DFT (r2SCAN) gives Mg13Au2 (P-1, no. 2) a worst-axis ρ0λ of 18.1 ×10⁻¹⁶ Ω m².

DFT (r2SCAN) predicts that BaRhIn4 (Cmcm, no. 63) has a worst-axis ρ0λ of 30.0 ×10⁻¹⁶ Ω m².

DFT (r2SCAN) gives LaPt2Ge2 (P21/m, no. 11) a worst-axis ρ0λ of 53.3 ×10⁻¹⁶ Ω m².

DFT (r2SCAN) predicts that Ti4Mo3Ir (Pmmm, no. 47) has a worst-axis ρ0λ of 10.1 ×10⁻¹⁶ Ω m².

DFT (r2SCAN) predicts that Sc4ZnC2Sb (P-6m2, no. 187) has a worst-axis ρ0λ of 156 ×10⁻¹⁶ Ω m² and a current spin polarisation P of -5 %.

DFT (r2SCAN) predicts that ZrTi2O (Cmmm, no. 65) has a worst-axis ρ0λ of 23.0 ×10⁻¹⁶ Ω m².

DFT (r2SCAN) predicts that Ca2Rh4Sn3 (Cmce) has a worst-axis ρ0λ of 29.8 ×10⁻¹⁶ Ω m².

DFT (r2SCAN) predicts that PuGa (Immm) has a worst-axis ρ0λ of 32.5 ×10⁻¹⁶ Ω m² and a current spin polarisation P of -60 %.

DFT (r2SCAN) predicts that Ta2Mn21C6 (Fmm2, no. 42) has a worst-axis ρ0λ of 50.4 ×10⁻¹⁶ Ω m² and a current spin polarisation P of -1 %.

DFT (r2SCAN) gives La2Co2Si2C (C2/m) a worst-axis ρ0λ of 45.4 ×10⁻¹⁶ Ω m².

DFT (r2SCAN) gives NbRuPd (Cmcm, no. 63) a worst-axis ρ0λ of 28.3 ×10⁻¹⁶ Ω m².

DFT (r2SCAN) gives ZrMnIr2 (P4/mmm, no. 123) a worst-axis ρ0λ of 19.8 ×10⁻¹⁶ Ω m².

DFT (r2SCAN) gives ScFe2BP (I4mm, no. 107) a worst-axis ρ0λ of 16.9 ×10⁻¹⁶ Ω m² and a current spin polarisation P of 52 %.

DFT (r2SCAN) predicts that BaMoRuP2 (I-4m2) has a worst-axis ρ0λ of 241 ×10⁻¹⁶ Ω m².

DFT (r2SCAN) predicts that BaCuAl2 (R3m, no. 160) has a worst-axis ρ0λ of 30.9 ×10⁻¹⁶ Ω m² and a current spin polarisation P of -8 %.

DFT (r2SCAN) gives YZrCu (Cmcm, no. 63) a worst-axis ρ0λ of 45.4 ×10⁻¹⁶ Ω m².